| Crystal | Space group | Method | Atomic volume [Å3/atom] |
|---|---|---|---|
| Sn₂GeSi₉ | No. 156 | GFN1-xTB (tight binding) | 23.5 |
| ZrSnS3Te | P3m1 | HSE06+D3(BJ) | 23.6 |